r²SCAN predicts that Sc6ZrN7 (R-3) has a volume per atom of 11.4 Å³/atom.

r²SCAN predicts that SrCu2P2 (I4/mmm) has a net magnetic moment μ of 0.00 μB/atom.

r²SCAN gives CrFe3Si2 (P-3m1) a net magnetic moment μ of 0.00 μB/atom.

r2SCAN+DMFT at 600 K with U = 3.9 eV and no U on the anions, paramagnetic, at long wavelengths gives Ta2V4O9 (P-3c1) (u: 3.9, double counting: following, bands: r2scan, kelvin: 600, wavelength: 633) a zero-frequency electronic refractive index n(0) within DMFT of 2.46.